{"formula": "orthorhombic RhZr", "sg": "Cmcm", "xc": "anisotropic Eliashberg theory in r2SCAN", "Tc (anisotropic Eliashberg, r2SCAN, any SOC correction included) [K]": 0.0}
{"formula": "tetragonal Zr2As3Se", "sg": "P4mm", "xc": "anisotropic Eliashberg theory in r2SCAN", "Tc (anisotropic Eliashberg, r2SCAN, any SOC correction included) [K]": 0.1}
{"formula": "AlB2-type NbB2", "xc": "anisotropic Eliashberg theory in r2SCAN", "Tc (anisotropic Eliashberg, r2SCAN, any SOC correction included) [K]": 13.1}
{"formula": "hexagonal ZnTi2N", "sg": "P63/mmc", "case": "spin-orbit: if heavy", "xc": "anisotropic Eliashberg theory in r2SCAN", "Tc (anisotropic Eliashberg, r2SCAN, any SOC correction included) [K]": 2.4}
{"formula": "AlB2-type TiB2", "sg": "P6/mmm", "xc": "anisotropic Eliashberg theory in r2SCAN", "Tc (anisotropic Eliashberg, r2SCAN, any SOC correction included) [K]": 0.0}
{"formula": "tetragonal Ga5Zr4", "sg": "I4/mmm", "xc": "anisotropic Eliashberg theory in r2SCAN", "Tc (anisotropic Eliashberg, r2SCAN, any SOC correction included) [K]": 0.7}
{"formula": "orthorhombic PdMg4Y", "sg": "Pmma", "xc": "anisotropic Eliashberg theory in r2SCAN", "Tc (anisotropic Eliashberg, r2SCAN, any SOC correction included) [K]": 0.0}
{"formula": "Sc3SiSe2", "sg": "C2/c", "xc": "anisotropic Eliashberg theory in r2SCAN", "Tc (anisotropic Eliashberg, r2SCAN, any SOC correction included) [K]": 0.0}